{"compound": "ordered ZnTe₀.₂₅Se₀.₇₅", "space_group": "P4̄3m, No. 215", "method": "r²SCAN+rVV10", "density ρ [g/cm3]": 5.46, "signed distance to the hull of all other phases (positive above) [meV per atom]": 20, "cohesive energy [eV atom⁻¹]": 2.90}
{"compound": "RuO4", "space_group": "C2/c", "method": "r²SCAN+rVV10", "density ρ [g/cm3]": 3.82, "signed distance to the hull of all other phases (positive above) [meV per atom]": 89, "cohesive energy [eV atom⁻¹]": 4.30, "experiment": "density = 3.29 g/cm³ (monoclinic, relative density)"}